crystal & symmetry & system & method & result \\
\hline
LuNi4Ga2Al & R-3m & +1% biaxial strain in the (10-10) plane, other dimensions held & WC & density of states within about 0.2 eV of the Fermi level 0.481 states/eV per atom \\
Bi2AlS4Cl & C2/m & - & DFT-HSE06 & calculated band gap 2.6 eV \\
RuCo3Ni2 & Amm2 & - & SevenNet-0 (machine-learned potential) & shear modulus (Hill average) 58.66 GPa; Young's modulus (Hill average) 158.9 GPa; Poisson's ratio (Hill average) 0.355; longitudinal speed of sound in a polycrystal 5.209 km/s; transverse speed of sound in a polycrystal 2.471 km/s; elastic Debye temperature 367.9 K \\
In3GaP2As2 & Cmm2 & - & DFT-r2SCAN & energy of formation -0.4 eV per atom \\